First-principles data

Cd2Zn2TeSe3 in R3m; Stillinger-Weber (force field); bulk modulus K 59 GPa